DFT results

Task: estimate the HISS result for an O vacancy with added N near the interface of amorphous SiO2 on amorphous InGaZnO4 (6.4 Å into the amorphous InGaZnO4 from interface 1) (remark: one site in one model; the defect moves or rebonds away from this site; includes a wider rearrangement of the stack; an unsure charge correction; the same calculation in HSE06 missed its lab check).
Answer: transition level above valence band of amorphous InGaZnO4 (+5/+4) 1.77 eV

Task: estimate the TASK result for O_i near the a-Al2O3/a-InGaZnO4 interface (6.0 Å into amorphous InGaZnO4 from interface 2, bonded to 2 O at charge +2 and to 1 Ga + 3 In + 1 Zn at charge -2) (remark: one site in one model; a metastable level in HSE06; the defect moves or rebonds away from this site; the same calculation in HSE06 missed its lab check).
Answer: transition level above valence band of amorphous InGaZnO4 (0/-1) 1.16 eV

Task: estimate the HSE06 hybrid DFT result for O_i near the a-HfO2/a-InGaZnO4 interface (a-HfO2 at 3.8 Å from interface 1, charge state +2: 3 Hf, charge state -2: 1 Ga + 2 Hf + 1 In) (remark: one site in one model; a metastable level; the defect moves or rebonds away from this site; not converged with the cell's size; this method missed its lab check).
Answer: transition level above valence band of amorphous InGaZnO4 (+2/+1) 2.07 eV, transition level below conduction band of amorphous InGaZnO4 (+2/+1) 0.56 eV, transition level above valence band of amorphous HfO2 (+2/+1) 1.75 eV and transition level below conduction band of amorphous HfO2 (+2/+1) 3.80 eV